Computed values

crystal; space group; method; result
SrBi(CO₃)₂; #15; r2SCAN; density 5.14 g/cc
Cu₃MgO₄; #25; r2SCAN; "pressure derivative of the band gap -6.2 meV/GPa; calculated ∂E_g/∂(ln V) 0.62 eV; calculated change in the smallest direct energy gap per unit volumetric strain 0.45 eV; volume scaling exponent of the magnetic moment 0.13; K 99.2 GPa"
Ba₅Al; #12; r2SCAN; "magnetization 0.003 T; spin polarisation at the Fermi level -9 %"
Eu4P2I3; P-3m1; r2SCAN+rVV10; I 5p-band center vs. E_F (occupied states) -3.44 eV
Sr2CuAsN; P21/m; r2SCAN; "ε_1 at 633 nm 5.5; imaginary dielectric function ε_2(633 nm) 5.6"
Zr4AlC2Bi; P-6m2; r2SCAN; "volume-normalised absorption cross-section of a small spherical particle in water over 400–700 nm 17 μm²/μm³; volume-normalised absorption cross-section of a small spherical particle in water over 700–1350 nm 5.8 μm²/μm³"
TlAg₂SrCl₈; #10; r2SCAN+rVV10; Ag-site μ_spin magnitude (incl. SOC) 0.19 μB
K2PI5; I4mm; r2SCAN+rVV10; "EFG V_zz (K) -0.168 ×10²¹ V/m²; asymmetry parameter of the electric field gradient at K 0.09; absolute value of eQV_zz/h at the potassium nucleus 0.246 MHz; highest nuclear quadrupole resonance frequency of potassium 0.123 MHz; EFG V_zz (P) -2.99 ×10²¹ V/m²; asymmetry parameter of the electric field gradient at P 0.00"